Simulation summary

Calculations on the first transition state in the aqueous cleavage of the Si-C bond of SiF3-CH3 (a cluster model of a low-k organosilicate) by HF2⁻ (4 further explicit waters, etchant at 1 mol/L, associative path; at this point: Si-F forms) with B3LYP-D4/C-PCM yield a Si-C distance (bond to the leaving group) of 1.834 Å, a magnitude of the imaginary frequency of 130 cm-1, a Si-F distance (forming bond) of 2.280 Å and an angle between the forming bond and the bond to the leaving group of 82 degrees.